{"formula": "ordered In0.5Al0.5Sb", "sg": "P-4m2", "case": "+0.8% (001) biaxial strain", "xc": "hybrid DFT (HSE06)", "computed band gap [eV]": 1.12}
{"formula": "CrTiSiC3", "sg": "P3m1", "case": "on the lattice of WTiSiC3", "xc": "vdW-DF2", "magnetic moment [μB per atom]": 0.33}